Q: What does DD-PBE0 on HSE06 geometries give for a defect pair of scandium substituting for silicon and beryllium substituting for silicon (Sc_Si–Be_Si) in 4H-silicon carbide (4H polytype, charge -2, spin 1/2, on the hexagonal site of Si and the quasi-cubic site of Si, about Cs symmetry, nucleus: C with 3 Si at 1.84 Å and 1 Be at 1.87 Å, 2.93 Å from the atom with the most spin, mean of 2 alike)?
A: The isotropic ¹³C hyperfine coupling a is 14.2 MHz, the axial ¹³C hyperfine coupling b (A∥ = a + 2b) is 3.97 MHz and the net spin on the atom (in its Voronoi cell) is 0.037 electrons.

Q: What does DD-PBE0 on HSE06 geometries give for a substitutional silver dopant (Ag_C) in cubic diamond (carbon) (charge -2, spin 1/2, about Cs symmetry, nucleus: C with 4 C at 1.54 to 1.57 Å, 4.64 Å from the atom with the most spin)?
A: The isotropic ¹³C hyperfine coupling a is 12.0 MHz, the axial ¹³C hyperfine coupling b (A∥ = a + 2b) is 0.84 MHz and the net spin on the atom (in its Voronoi cell) is 0.010 electrons.